{"formula": "CdSnSbBi", "sg": "Pmm2", "case": "-3% biaxial strain in the (100) plane, other dimensions held", "xc": "rev-vdW-DF2", "density of electronic states g(E) within roughly 0.2 eV on either side of the Fermi level [states/eV per atom]": 0.441, "average Fermi velocity [10⁵ m/s]": 7.227, "average of the two in-plane principal stresses (tension taken as positive) [GPa]": -3.243}